Calculated properties

a single Mn adatom at an A step (with a square microfacet) of Pt(111) was studied in transition-state theory on r2SCAN+rVV10 with PBEsol's prefactor (remark: this method missed its lab check on barriers; the slab's magnetism may be an artefact), where its hopping rate per path along the step edge, at its foot, at 25 °C equals 2900 s⁻¹, its hopping rate per path along the step edge, at its foot, at 100 °C equals 210000 s⁻¹, its hopping rate per path along the step edge, at its foot, at 250 °C equals 2.8e+07 s⁻¹ and its hopping rate per path along the step edge, at its foot, at 400 °C equals 4.2e+08 s⁻¹.
a single Ti adatom at an A step (with a square microfacet) of Al(111) was studied in transition-state theory on RPBE with r2SCAN+rVV10's prefactor (remark: the same calculation in r2SCAN+rVV10 missed its lab check on barriers; the adatom is metastable, as it's lower once it enters or rearranges the surface), where its hopping rate per path along the step edge, at its foot, at 25 °C equals 6.6e+06 s⁻¹, its hopping rate per path along the step edge, at its foot, at 100 °C equals 9.6e+07 s⁻¹, its hopping rate per path along the step edge, at its foot, at 250 °C equals 2.1e+09 s⁻¹ and its hopping rate per path along the step edge, at its foot, at 400 °C equals 1.1e+10 s⁻¹.